Simulation summary

Compound  Space group  Functional  Result
Cs2RbTiF6  P-1, triclinic  r²SCAN+U  electron mass (at 2° from [011]) 12 m_e; electron mass (at 9° from the normal to the bc plane) 22 m_e; electron mass (at 9° from [01−1]) 26 m_e
(NH4)2CrF6  P-3m1  r²SCAN+U+rVV10  electron mass (along c) 4.4 m_e
SrV2O5  Pmmn, orthorhombic  r²SCAN+U  electron mass (along a) 1.6 m_e; electron mass (along c) 22 m_e
Cr2S2IBr  Pmm2, orthorhombic  r²SCAN+rVV10  electron mass (along b) 0.25 m_e; electron mass (along a) 7.3 m_e; electron mass (along c) 33 m_e
KMo3O6(PO4)2  P21/m, monoclinic  r²SCAN+U  electron mass (along b) 2.8 m_e
CsP2AtO8  C2/m  r2SCAN  electron mass (along b) 0.39 m_e; electron mass (at 11° from a) 20 m_e
Tl2Ge2S5  C2/c, monoclinic  r²SCAN+rVV10  electron mass (at 4° from a) 0.77 m_e; electron mass (along b) 0.82 m_e; electron mass (at 4° from the normal to the ab plane) 5.2 m_e
NaCrHf2F11  P-1, triclinic  r²SCAN+U  electron mass (at 4° from a) 21 m_e
Dy4Bi2S9  Pnma, orthorhombic  r2SCAN  electron mass (along b) 0.46 m_e; electron mass (along c) 0.82 m_e; electron mass (along a) 1.8 m_e
AuAsO2  C2, monoclinic  r²SCAN+rVV10  electron mass (at 10° from c) 0.13 m_e; electron mass (at 10° from the normal to the bc plane) 0.82 m_e; electron mass (along b) 1.7 m_e
perovskite CaHfS3  -  r2SCAN  electron mass (along a) 0.46 m_e; electron mass (along c) 0.64 m_e; electron mass (along b) 0.66 m_e
C19H12O2S  P-1, triclinic  r²SCAN+rVV10  electron mass (at 12° from the normal to the bc plane) 4.4 m_e; electron mass (at 7° from [1−1−1]) 7.2 m_e
Sr(BF4)2  P-3m1, trigonal  r²SCAN+rVV10  electron mass (in the ab plane) 0.82 m_e; electron mass (along c) 0.59 m_e
RbLi2PbF5  P4/mmm, tetragonal  r2SCAN  electron mass (in the ab plane) 1.0 m_e; electron mass (along c) 18 m_e
LiBa2CuAs2  P-6m2, hexagonal  r²SCAN+rVV10  electron mass (in the ab plane) 0.50 m_e; electron mass (along c) 1.5 m_e
Rb3EuV2O8  P-3m1, trigonal  r2SCAN  electron mass (in the ab plane) 13 m_e